Computed values

band alignment in G0W0 (on r2SCAN's bands) predicts that the (010) face of CsBiHgTe3 [Cmcm] (remark: about 1.3 eV more on a face of like energy) has a limiting overpotential available for splitting neutral water at the most stable facet from one-shot GW of -1.47 eV. band alignment in G0W0 (on r2SCAN's bands) predicts that the (001) face of bismuth oxyselenide [I4/mmm] (remark: about 0.6 eV more on a face of like energy) has a limiting overpotential available for splitting neutral water at the most stable facet from one-shot GW of -0.84 eV. band alignment in G0W0 (on r2SCAN's bands) gives the (001) face of potassium tungstate [C2/m] (remark: about 1.5 eV less on a face of like energy) a limiting overpotential available for splitting neutral water at the most stable facet from one-shot GW of 2.83 eV.